Computed values

AlBiSr₂S₅ [Cmc2₁, No. 36], hole-type charge carriers / r2SCAN+SOC / highest power factor normalised by the relaxation time at 300 K 12 ×10¹⁰ W/(m K² s) / highest power factor normalised by the relaxation time at 600 K 24 ×10¹⁰ W/(m K² s) / highest power factor normalised by the relaxation time at 900 K 29 ×10¹⁰ W/(m K² s)